[r2SCAN on HSE06 geometries] wurtzite AlN, complex formed by Al-site Ca and Al-site Ge, charge -1, spin 1/2, about C1 symmetry, nucleus: Ge with 4 N at 1.88 to 2.01 Å, part of the defect and with the most spin (remark: this charge is never the stable one): CQ(⁷³Ge) = 46.6 MHz, ∫(ρ↑ − ρ↓) dV over the atom's Voronoi cell = 0.281 electrons